Simulation summary

According to one-shot HSE06 on r²SCAN+rVV10 orbitals and geometries, an unsupported (001) nanosheet comprising 4 cationic layers of t-Hf0.5Zr0.5O2 (P42/nmc) (indexed on a 3.6 × 3.6 × 5.2 Å cell, Hf and Zr in alternate planes, with 2 H2O taken up on each face per 26 Å² cell) (remark: the same calculation in r2SCAN+rVV10 missed its lab check; the bare film is only metastable; it may have no barrier to the lower form; only metastable) has an adsorption energy per H2O relative to the bare film (negative if favorable) of -0.924 eV.